DFT results

PBEsol on HSE06 geometries run on wurtzite AlN, Mo substitutional on Al (Mo_Al), charge -1, spin 2, about C1 symmetry, nucleus: Al with 4 N at 1.86 to 1.91 Å, 3.13 Å from the atom with the most spin (remark: the sign means little, as η is near 1) finished: ²⁷Al nuclear quadrupole coupling constant (NQCC) = -3.29 MHz